Formula	Space group	Case	Method	Remark	Result
dissociative electron attachment to gas-phase SiCl3(NiPr2) producing SiCl3⁻ and NiPr2	-	-	r2SCAN-D4//ωB97X-D3(BJ)	not checked against measurements	thermochemical threshold energy at 0 K 1.01 eV
bare monoclinic ZrO2(-111)	-	ordered monolayer of the amine C8H19N (R-NH2 → RNH2*, R = octyl), 2.25 molecules per nm², 1 per cell	rev-vdW-DF2	not checked against measurements	reaction energy per molecule (from the uncoated surface and the gas, negative if favourable) -1.91 eV; reaction energy per area (from the uncoated surface and the gas, negative if favourable) -4.3 eV/nm²
oxygen interstitial defect in a-In-Ga-O, In/Ga = 3/1	-	peroxide site, distances for charge 0: r(In–O_a) = 2.20, 2.24 Å, r(Ga–O_b) = 1.89 Å, r(In–O_b) = 2.14 Å	r²SCAN	a learned potential made the glass; not checked against measurements, and a related check on crystals missed; one site in one model	transition level above valence band (0/-2) 0.84 eV
Ti2CN	No. 141	neutral V_Ti defect, alloy with an ordered atomic arrangement	RPBE on r2SCAN geometries	not checked against measurements	formation energy (against bulk Ti) 5.20 eV
neutral Cl atom interacting with a neutral Ca atom in vacuum	-	lowest-energy state found, separate α and β spatial orbitals	scalar-relativistic r2SCAN	-	net number of unpaired spins (1.4 Å apart) 1; net number of unpaired spins (1.5 Å apart) 1; net number of unpaired spins (1.6 Å apart) 1; net number of unpaired spins (1.8 Å apart) 1; net number of unpaired spins (2 Å apart) 1
a-SiO2 slab with 4.1 surface OH per nm²	-	inhibitor layer of butylphosphonic acid (bound by BuPO3H2 + OH* → PC4H10O3* + H2O), 1.45 nm² periodic slab, molecular surface concentration 0.7 nm⁻²	r2SCAN+rVV10	one patch of a glass that a learned potential made; the reference surface relaxed to a lower form; the slab has a lower form	fraction of the surface covered by the molecules' van der Waals spheres 0.22; diameter of the widest opening 9.5 Å; mean height of the molecules' top atoms above the surface 6.5 Å
Ca-Zr co-doped wurtzite AlN with 8.33% Ca and 8.33% Zr on the cation sites	-	cell and ions relaxed to zero stress, single Al40Ca4Zr4N48 SQS cell	PBEsol	-	static permittivity perpendicular to c (at fixed strain) 9.57; static permittivity along c (at fixed strain) 12.11
TaC(100)-supported Pt_6 cluster (bare support)	-	most stable structure located, not reacted with the substrate	PBEsol	the same calculation in r2SCAN+rVV10 missed its lab check	binding energy per atom against isolated adatoms (positive if bound) 0.62 eV; energy per atom relative to the bulk metal 0.40 eV; energy to split into adsorbed clusters of 4 and 2 atoms 0.79 eV; energy to split into adsorbed clusters of 3 and 3 atoms 0.70 eV
bare TiN(100)	-	C atom (bonded to 2 H, C and Si) of intact adsorbed Si(nPr)Cl3, coverage 0.86 per nm²	RPBE ΔSCF on r2SCAN+rVV10 geometries	not checked against measurements; at best metastable, as a reacted form is lower; a bond of the surface opens; the hole is probably overscreened in this small cell	core-level C 1s binding-energy shift (relative to C bonded to 2 H, C and Si in gaseous Si(nPr)Cl3, after adding the adsorbate-free surface's work function) -2.87 eV
lone chromium atom on a free-standing one-layer 1T-PtSe2 membrane with two Se vacancies, one in each face and as near each other as possible	-	-	HSE06+rVV10 on r2SCAN+rVV10 geometries	not checked against measurements; may not be converged; a trap on the path costs more to leave; leaving the opening costs more	barrier to pass through the sheet from where it lands 0.50 eV
NH2NH on F-precovered Ru(0001) (9.8 F/nm²)	-	1.02 nm² surface supercell	r2SCAN+rVV10//rev-vdW-DF2	the same calculation in rev-vdW-DF2 missed its lab check on clean surfaces	formation energy (against NH3(g) and H2(g)) -0.54 eV; change in adsorption energy from the clean surface (positive if weaker) -0.60 eV
dissociation of gaseous WH2F⁺ into WHF and H⁺	-	-	ωB97M-V//ωB97X-D3(BJ)	not checked against measurements	dissociation energy at 0 K 8.01 eV
monoclinic HfO2	P21/c	F on O's site next to a vacancy of O, on the O site with 4 Hf neighbours at a mean 2.20 Å and the O site with 3 Hf neighbours at a mean 2.08 Å, net spin 1 μB at charge +2 and 0 μB at charge +1, in a metastable form at charge +2	HISS	the pair isn't bound at some charges; the host also self-traps holes; such values missed their lab check	emission width at 0 K (hole capture at charge +1) 0.50 eV
4H-SiC	-	(Si_C + V_C) complex, 4H polytype, charge +1, spin 1/2, on the quasi-cubic site of C and the quasi-cubic site of C, about C1 symmetry, nucleus: C with 4 Si at 1.84 to 1.91 Å, 1.84 Å from the atom with the most spin	r2SCAN on HSE06 geometries	in a test radical the isotropic part was over 25% off the all-electron value	isotropic ¹³C hyperfine coupling a 19.3 MHz; axial ¹³C hyperfine coupling b (A∥ = a + 2b) 3.59 MHz
amorphous In-Ga-Zn oxide (In:Ga:Zn = 4:1:1)	-	In atom (bonded to 5 O; to 4 O without the defect; 2.75 Å from the defect) at interstitial H (charge +1; as a hydroxyl; nearest metals In at 2.7 Å, In at 2.8 Å, In at 2.9 Å, In at 3.0 Å and In at 3.1 Å)	HSE06 on r2SCAN geometries	such values missed their lab check, which had only other elements; a learned potential made the glass; includes a lasting rearrangement of the glass	quadrupole coupling C_Q of ¹¹⁵In 173 MHz
neutral Cr atom interacting with a neutral Ga atom in vacuum	-	energies in the center-of-mass system, classical scattering by the repulsive branch of the lowest state identified	scalar-relativistic Hartree-Fock	not checked against measurements	momentum-transfer cross section (at 100 eV) 3.72 Å²; momentum-transfer cross section (at 300 eV) 2.19 Å²; momentum-transfer cross section (at 1000 eV) 1.10 Å²; momentum-transfer cross section (at 3000 eV) 0.572 Å²